Formula, Space group, System, Method, Smallest nearest-neighbour separation between nickel atoms [Å], Minimum Ni–Ti nearest-neighbor distance [Å], Minimum Ni–Si nearest-neighbor distance [Å], Smallest nearest-neighbour separation between titanium atoms [Å], Minimum Ti–Si nearest-neighbor distance [Å], Smallest nearest-neighbour separation between silicon atoms [Å]
titanium disilicide, Fddd, "random distribution of Ni on the Ti sublattice, concentration 9% on the titanium sublattice, 2.9 per 100 sites overall", PBEsol, 3.32, 3.01, 2.37, 3.09, 2.48, 2.44